At the SOGGA11 level, cubic Zr4FeRu3Co16 (space group P-43m) (remark: doubtful: it includes the strain energy of another functional's geometry) shows a ΔH_mix relative to ZrFeCo4 (F-43m) and ZrRuCo4 (F-43m) of 0.753 meV/atom.
According to r²SCAN+SOC, rhombohedral Hf2Ti3Al2C3 (space group R3m) has a near-Fermi-level density of states (DOS, window half-width ≈ 0.4 eV) of 0.308 states/eV per atom.